First-principles data

1. ScAl$_{3}$ [Pm-3m], Pd diffusing by the vacancy mechanism, substituting for Al, as a complex with a vacant Al site: DFT (r2SCAN) Bader charge of Pd in the lowest-energy configuration -1.85 e, local magnetic moment on Pd in the most stable configuration 0.0 Bohr magnetons, ΔV$_{rel}$ (ground state) -2.2 Å³, d$_{min}$(Pd-Al) in the lowest-energy configuration 2.79 Å, d$_{min}$(Pd-Sc) in the lowest-energy configuration 2.95 Å
2. m-HfO$_{2}$, Pd on the Hf site, charge 0, atom: Pd with 6 O at 1.96 to 2.16 Å, part of the defect: DFT (r2SCAN) ground-state Bader charge of Pd 1.45 e
3. Pd/h-BN free-standing monolayer with a pentagon-heptagon grain boundary, tilt angle 21.8°, homoelemental B-B bonds (one Pd atom), at the site where it settles coming from above: r²SCAN+rVV10 Bader charge on the Pd atom -0.29 e, μ_Pd (Hirshfeld) 0.00 Bohr magnetons, total spin moment M$_{tot}$ 0 Bohr magnetons, shortest Pd-B distance 2.03 Å
4. Ru [P6$_{3}$/mmc], Pd substituting for Ru at the unstable stacking fault for 1/3[1-100] slip on (0001): DFT (r2SCAN) palladium Bader net charge at the nearest site to the fault plane -0.29 e, shortest interatomic distance from Pd at the site adjacent to the fault plane (closest site) 2.667 Å, palladium Bader net charge away from the fault (bulk-like site) -0.28 e, distance between Pd and its closest neighboring atom, far from the fault 2.675 Å, defect relaxation volume away from the fault, in the bulk-like region 1.1 Å³
5. lone Pd atom on a substrate-free pristine 1H-WSe$_{2}$ single layer, at the site where it adsorbs: r²SCAN+rVV10 Bader charge on the Pd atom 0.05 e, μ_Pd (Hirshfeld) 0.00 Bohr magnetons, total spin moment M$_{tot}$ 0 Bohr magnetons, shortest Pd-Se distance 2.42 Å, shortest Pd-W distance 2.91 Å
6. Pd adatom on a free-standing 1T-TiS$_{2}$ monolayer containing a single top-layer S vacancy, at the site where it settles coming from above: r²SCAN+rVV10 Bader charge on the Pd atom -0.47 e, μ_Pd (Hirshfeld) 0.00 Bohr magnetons, total spin moment M$_{tot}$ 0 Bohr magnetons, shortest Pd-Ti distance 2.56 Å
7. Au [Fm-3m], Pd on Au's site at the coherent twin boundary on (111): r²SCAN (VASP) palladium Bader net charge at the nearest site to the fault plane 0.1 e, minimum Pd–Au separation for the site nearest the fault plane 2.895 Å, off-center displacement of Pd at the site closest to the fault plane 0.00 Å, palladium Bader net charge away from the fault (bulk-like site) 0.1 e, shortest Pd–Au bond length far from the fault 2.895 Å, off-center displacement of Pd far from the fault 0.00 Å
8. Pd single atom on pristine 2D hexagonal bilayer SiO$_{2}$, free-standing, at the site where it adsorbs: r²SCAN+rVV10 Bader charge on the Pd atom 0.03 e, μ_Pd (Hirshfeld) 0.00 Bohr magnetons, total spin moment M$_{tot}$ 0 Bohr magnetons, shortest Pd-O distance 3.02 Å, shortest Pd-Si distance 3.43 Å
9. one Pd atom on free-standing monolayer 1H-MoS2 with one S vacancy in the upper face, at 2% biaxial tension, where it lands from above: r²SCAN+rVV10 Bader charge on the Pd atom -0.18 e, μ_Pd (Hirshfeld) 0.00 Bohr magnetons, total spin moment M$_{tot}$ 0 Bohr magnetons, shortest Pd-Mo distance 2.65 Å
10. an extra Pd atom in amorphous W2N, relaxed from the largest voids, mean over sites: DFT (r2SCAN) (remark: a learned potential made the glass) Bader charge of Pd at rest -0.49 e, volume enclosed by the zero-flux surfaces around Pd at its equilibrium site 16.8 Å³, magnetic moment of Pd at its equilibrium site 0.0 Bohr magnetons, d$_{NN}$ of Pd at its relaxed site 2.34 Å
11. Pd at an W site in a-WN, mean across local environments, one per site: DFT (r2SCAN) (remark: a learned potential made the glass) Bader charge on the Pd atom 0.05 e, V$_{Bader}$(Pd) 15.7 Å³, magnetic moment of Pd 0.0 Bohr magnetons, d$_{min}$(Pd–X), X = any neighbouring atom 2.13 Å
12. one Pd atom on free-standing graphene with a six-atom hole (one ring) whose 6 rim atoms are replaced by O, where it lands: r²SCAN+rVV10 Bader charge on the Pd atom 0.14 e, μ_Pd (Hirshfeld) 0.00 Bohr magnetons, total spin moment M$_{tot}$ 0 Bohr magnetons, shortest Pd-C distance 2.09 Å